DFT results

Task: estimate the r2SCAN+rVV10 result for Sr2CaIn2Bi4 (C2/m).
Answer: mean Sr Bader volume 22.0 Å^3, mean Ca Bader volume 15.3 Å^3, mean In Bader volume 27.4 Å^3 and mean Bi Bader volume 45.4 Å^3

Q: What does r2SCAN meta-GGA give for Ca5Zn2Sn (I4/mcm, tetragonal)?
A: The mean Ca Bader volume is 17.8 Å^3, the mean Zn Bader volume is 41.5 Å^3 and the mean Sn Bader volume is 67.0 Å^3.

Q: What does r2SCAN meta-GGA give for KBaAmO4 (I4mm, tetragonal)?
A: The mean K Bader volume is 19.6 Å^3, the mean Ba Bader volume is 25.8 Å^3, the mean Am Bader volume is 14.2 Å^3 and the mean O Bader volume is 16.1 Å^3.

Q: What does r2SCAN meta-GGA give for Mg3AgBi (P2_1/m, monoclinic)?
A: The mean Mg Bader volume is 8.7 Å^3, the mean Ag Bader volume is 35.8 Å^3 and the mean Bi Bader volume is 55.4 Å^3.

Q: What does r2SCAN meta-GGA give for Sc2Pd9Cu (P4/mmm, tetragonal)?
A: The mean Sc Bader volume is 9.8 Å^3, the mean Pd Bader volume is 16.8 Å^3 and the mean Cu Bader volume is 11.6 Å^3.

Task: estimate the r2SCAN meta-GGA result for Sr2NiIr3Sb4 (P-4m2, tetragonal).
Answer: mean Sr Bader volume 18.4 Å^3, mean Ni Bader volume 16.4 Å^3, mean Ir Bader volume 25.4 Å^3 and mean Sb Bader volume 22.6 Å^3

Task: estimate the r2SCAN meta-GGA result for TiVMo2 (P4/mmm, tetragonal).
Answer: mean Ti Bader volume 10.3 Å^3, mean V Bader volume 10.9 Å^3 and mean Mo Bader volume 19.3 Å^3

Q: What does r2SCAN meta-GGA give for DyPtF7 (P21/c)?
A: The mean Dy Bader volume is 12.6 Å^3, the mean Pt Bader volume is 12.1 Å^3 and the mean F Bader volume is 13.8 Å^3.

Task: estimate the r2SCAN+rVV10 result for C8H4F3N (P21/c).
Answer: mean C Bader volume 9.6 Å^3, mean H Bader volume 5.9 Å^3, mean N Bader volume 22.8 Å^3 and mean F Bader volume 15.2 Å^3

Task: estimate the r2SCAN meta-GGA result for NaGe6As6 (C2/m, monoclinic).
Answer: mean Na Bader volume 10.8 Å^3, mean Ge Bader volume 20.0 Å^3 and mean As Bader volume 30.5 Å^3

Task: estimate the r2SCAN meta-GGA result for CrFe8 (I4/mmm, tetragonal).
Answer: mean Cr Bader volume 11.1 Å^3 and mean Fe Bader volume 11.8 Å^3

Task: estimate the r2SCAN+rVV10 result for BaSb2Se4 (Cmcm, orthorhombic).
Answer: mean Ba Bader volume 27.4 Å^3, mean Sb Bader volume 22.2 Å^3 and mean Se Bader volume 32.8 Å^3